With HSE06, we obtain for a Pt atom occupying an Ag lattice site (14-fold site) in La4PdAg3 intermetallic (space group P4/mmm) (on 1 of 12 sublattice sites) an average DOS within approximately ±0.4 eV of the Fermi level of 0.710 states/eV per atom.
Calculations on a Sn atom occupying a Bi lattice site (site 2 of 4) in La4Ni3Bi8 intermetallic (space group P-4m2) (on 1 of 16 sublattice sites) with LDA yield an average DOS within approximately ±0.4 eV of the Fermi level of 0.685 states/eV per atom.
Calculations on ThSi2-type YSi2 (space group I41/amd) with SCAN+rVV10 yield an average DOS within approximately ±0.4 eV of the Fermi level of 0.379 states/eV per atom.
Calculations on Y2Au4Zn5 intermetallic (space group Fmmm) with r2SCAN+SOC yield an average DOS within approximately ±0.4 eV of the Fermi level of 0.336 states/eV per atom.
With HSE06, we obtain for NbFe4Rh intermetallic (space group F-43m) an average DOS within approximately ±0.4 eV of the Fermi level of 0.556 states/eV per atom, a spin polarization near the Fermi level of -48.27 % and a largest local spin magnetic moment μ_spin of 3.171 μ_B.
Calculations on YAu intermetallic (space group P21/m) with PBEsol yield an average DOS within approximately ±0.4 eV of the Fermi level of 0.708 states/eV per atom.
With HSEsol, we obtain for Sb substituting for Si (site 5 of 5) in Nb3Si5C8 (space group P3m1) (20% Sb) an average DOS within approximately ±0.4 eV of the Fermi level of 0.231 states/eV per atom.
With HSE06, we obtain for iron zinc tin oxide (FeZnSnO4) (space group Imma) an average DOS within approximately ±0.4 eV of the Fermi level of 0.040 states/eV per atom, a spin polarization near the Fermi level of -97.47 % and a largest local spin magnetic moment μ_spin of 3.585 μ_B.
Calculations on Fe3Co2Pt2Ni5 intermetallic (space group Pmm2) with r2SCAN yield an average DOS within approximately ±0.4 eV of the Fermi level of 0.575 states/eV per atom, a spin polarization near the Fermi level of -50.49 % and a largest local spin magnetic moment μ_spin of 3.275 μ_B.
With HSE06, we obtain for a neutral vacant F site in copper(III) fluoride (space group Im-3) (32-atom supercell) (remark: doubtful: the cells may be in different spin or electronic states, so their differences needn't come from the stated change) an average DOS within approximately ±0.4 eV of the Fermi level of 0.233 states/eV per atom.
With mTASK, we obtain for a neutral vacant Mo site in MoRu4Al3 intermetallic (space group P4/mmm) (32-atom supercell) an average DOS within approximately ±0.4 eV of the Fermi level of 0.551 states/eV per atom.
Calculations on La2ScIr4Ga3 intermetallic (space group C222) with vdW-DF yield an average DOS within approximately ±0.4 eV of the Fermi level of 0.570 states/eV per atom.
With AM05, we obtain for Mg4Ag3Al intermetallic (space group P4/mmm) an average DOS within approximately ±0.4 eV of the Fermi level of 0.296 states/eV per atom.
With HSE06, we obtain for O substituting for N (site 1 of 3) in Zr7C2N5 (space group P-1) (1 in 10) an average DOS within approximately ±0.4 eV of the Fermi level of 0.247 states/eV per atom.
Calculations on a neutral Si-on-Ga antisite in yttrium gallium silicide (Y2GaSi2) (space group P4/mbm) (30-atom supercell) with HSE06 yield an average DOS within approximately ±0.4 eV of the Fermi level of 0.305 states/eV per atom.
Calculations on dimolybdenum carbide (space group Pbcn) with LDA+SOC yield an average DOS within approximately ±0.4 eV of the Fermi level of 0.587 states/eV per atom.
Calculations on La2Y2LuP5 (space group C2/m) with r2SCAN yield an average DOS within approximately ±0.4 eV of the Fermi level of 0.088 states/eV per atom.
With r2SCAN, we obtain for a Sb atom occupying a Si lattice site (site 1 of 2) in barium nickel silicide (Ba2NiSi3) (space group P-62m) (on 1 of 18 sublattice sites) an average DOS within approximately ±0.4 eV of the Fermi level of 0.343 states/eV per atom.
Calculations on yttrium platinum germanide (YPt2Ge) (space group Pnma) with r2SCAN+SOC yield an average DOS within approximately ±0.4 eV of the Fermi level of 0.334 states/eV per atom.
Calculations on MoNi5 intermetallic (space group F-43m) with PBEsol+SOC yield an average DOS within approximately ±0.4 eV of the Fermi level of 0.996 states/eV per atom.
With LDA, we obtain for an In atom occupying a B lattice site in dinickel boride (space group I4/mcm) (on 1 of 8 sublattice sites) an average DOS within approximately ±0.4 eV of the Fermi level of 0.716 states/eV per atom.
Calculations on titanium vanadium aluminum nitride (Ti2V2AlN3) (space group P63/mmc) with SG4 yield an average DOS within approximately ±0.4 eV of the Fermi level of 0.543 states/eV per atom.
With MVS, we obtain for a Pb atom occupying an Ir lattice site in IrCuAl2 intermetallic (space group Cmme) (with 12.5% lead) an average DOS within approximately ±0.4 eV of the Fermi level of 0.229 states/eV per atom.
With HSE12s, we obtain for Mg2PdIn (space group P4/mmm) an average DOS within approximately ±0.4 eV of the Fermi level of 0.265 states/eV per atom.